First-principles data

Task: estimate the r2SCAN+rVV10 result for monoclinic PtTi3S4Te4 in P2/m, monoclinic (lattice fixed to that of Hf3PtS4Te4) (remark: doubtful: the result may have an error that comes from the set-up or the analysis).
Answer: average first-shell bond length around the Ti site 2.605 angstrom

Task: estimate the r2SCAN+rVV10 result for trigonal ordered MoTiS1.5Te2.5 in P3m1, trigonal (remark: doubtful: a label or description may not fit the structure that was computed).
Answer: average first-shell bond length around the Ti site 2.626 angstrom